- HZO (HfZrO4) (space group P-4m2, no. 115), Sb_Zr center, substitution level 1/4: r²SCAN computed HOMO-LUMO energy gap ΔE_HL 0.487 eV
- SnGeO4 (space group Cmmm), neutral O vacancy (next to 1 Ge and 2 Sn), 24-atom cell: HSE computed HOMO-LUMO energy gap ΔE_HL 2.418 eV